| compound | case | functional | electron binding energy of occupied level 1, numbered downward from the highest with degenerate levels taken together [eV] |
|---|---|---|---|
| gaseous SnBrI | name: bromoiodotin | G0W0@ωB97X-D3(BJ)//ωB97X-D3(BJ) | 9.3 |